Simulation summary

At the LDA level, a neutral Cu interstitial in Cu2O3 [Cmmm] (30-atom cell, Cu-rich) (remark: doubtful: it includes the strain energy of another functional's geometry) shows a formation energy of -0.2 eV.
At the r2SCAN level, the (11-20) surface of CrLiSe2 [R-3m] (t_film = 14.6 Å) shows a mean distance to the nearest neighbour of 2.527 Å, a distance between the film's outermost nuclei of 13.11 Å and a shortest distance between two atoms of 2.418 Å.
According to r2SCAN, neutral Va_K in Ag3K2RbSb2 [R-3m] (calculated in a cell of 32 atoms) has a mean outward shift of the defect site's first shell of neighbours of -0.056 Å and a largest shift of a host atom of 0.288 Å.
According to optPBE-vdW, F6Ni2Sr [P-31m] has a magnetic moment of 0.4 μB/atom.
According to WC, the (110) surface of Mg5AgSn4 [P4/mmm] (7.0 Å film) has a work function of 4.1 eV.
At the r2SCAN level, the (010) surface of CsHSe [P21/m] (t_film = 11.1 Å) shows a surface energy of 0.2 J/m2.
According to r2SCAN, MoZn3 [Pm-3m] has a density of states within about 0.4 eV of the Fermi level of 0.231 states/eV per atom.
According to rVV10, the (100) surface of Al3As2Sb [Pmn21] (t_film = 12.4 Å) has an ionization potential of 5.2 eV.
According to MS-PBEl, a neutral In-on-Sc antisite in Sc2IrInO8 [Cmmm] (24-atom cell, from the pure elements) (remark: doubtful: it includes the strain energy of another functional's geometry) has a formation energy of 5.4 eV.
At the PBEsol level, neutral Sc_In in InMgSc2 [Cmcm] (relative to the pure elements, supercell of 32 atoms) shows a formation energy of 2.0 eV.
At the BEEF-vdW level, Cl_Se (site 1 of 2) in MgScSe2 [R3m] (site fraction 1/14) (remark: doubtful: it includes the strain energy of another functional's geometry) shows a substitution energy of 0.4 eV.
According to HSE06, P_As in As2PtRb4 [R-3m] (site fraction 1/8) has a density of states within about 0.4 eV of the Fermi level of 0.637 states/eV per atom.
At the PBEsol level, Sn_Cd in wurtzite cadmium monosulfide [P63mc] (site fraction 1/24) shows a substitution energy of 1.2 eV.
At the r2SCAN+D3(BJ) level, Cu5Pd4 [Immm] shows a density of states within about 0.4 eV of the Fermi level of 0.531 states/eV per atom.
At the rVV10 level, neutral Va_S (site 5 of 6) in S3TeVW [P3m1] (calculated in a cell of 36 atoms) shows a density of states within about 0.4 eV of the Fermi level of 0.363 states/eV per atom, a spin polarisation near the Fermi level of -7.04 %, a net spin moment of the cell of 3.932 μB and a largest spin moment on one atom of 0.697 μB.
According to r2SCAN+D3(BJ)-ATM, the (100) surface of HfS8Sn2Zr [I-4m2] (t_film = 4.2 Å) has an ionization potential of 6.1 eV.
At the HSE06+D3 level, a sheet of ZrSnS4 [Cm] (4 layers) shows a computed band gap of 1.2 eV.
According to r2SCAN, the (11-20) surface of ordered ZnS0.5Te0.5 [R3m] (t_film = 6.1 Å) has an ionization potential of 5.8 eV.
At the PBEsol+DMFT level, La4MoS2SeTe8 [Cm] shows a largest lasting moment of a d shell in the paramagnet of 1.128 μB and a largest instantaneous moment of a d shell of 2.084 μB.
According to PBEsol, Ge_Sb in CuEuSb [P63/mmc] (site fraction 1/8) has a spin polarisation near the Fermi level of 95.98 %, a net spin moment of the cell of 55.19 μB and a largest spin moment on one atom of 6.803 μB.
At the MACE-MPA-0 (machine-learned potential) level, AlMn5 [Cmmm] (remark: without LO-TO splitting) shows a highest zone-center phonon of 295 cm-1.
At the PBEsol level, Ru_Fe (next to 8 Fe) in Fe6Si [R-3m] (site fraction 1/24) shows a density of states within about 0.4 eV of the Fermi level of 0.915 states/eV per atom, a spin polarisation near the Fermi level of 24.27 %, a net spin moment of the cell of 46.23 μB and a largest spin moment on one atom of 2.412 μB.
According to HSE06, Al6CuNi3 [P3m1] has a density of states within about 0.4 eV of the Fermi level of 0.179 states/eV per atom, a shear modulus (Hill average) of 92.51 GPa, a Young's modulus (Hill average) of 225.6 GPa, an elastic constant C11 of 247.9 GPa, an elastic constant C12 of 77.25 GPa and an elastic constant C13 of 69.30 GPa.
At the HISS level, ordered ScSe0.25S0.75 [Cmmm] shows a density of states within about 0.4 eV of the Fermi level of 0.373 states/eV per atom.